{"compound": "RuZr2O6", "space_group": "I4/mmm", "method": "r2SCAN", "calculated density [g/cm3]": 6.99, "energy above the convex hull of competing phases [meV per atom]": 207, "cohesive energy (E_coh) [eV/atom]": 6.54}
{"compound": "Mn7LiSe8", "space_group": "Fm-3m", "method": "r2SCAN", "formation enthalpy [eV/atom]": -0.93}
{"compound": "As2TeS2", "space_group": "P-1", "method": "r²SCAN+rVV10", "calculated density [g/cm3]": 4.26, "energy above the convex hull of competing phases [meV per atom]": 48, "cohesive energy (E_coh) [eV/atom]": 3.04}
{"compound": "Be3B2C", "space_group": "Pnma", "method": "HSE06", "theoretical energy band gap [eV]": 1.21}